Simulation summary

zinc-blende GaAs [F-43m], S on As's site next to interstitial H, charge +1, spin 1/2, about C3v symmetry, nucleus: As with 4 Ga at 2.44 to 2.45 Å, 8.52 Å from the atom with the most spin, mean of 3 alike | HSE06 hybrid DFT (remark: this charge is never the stable one; rough, as it's sensitive to the k-mesh) | CQ(⁷⁵As): -5.45 MHz | electric field gradient asymmetry parameter: 0.14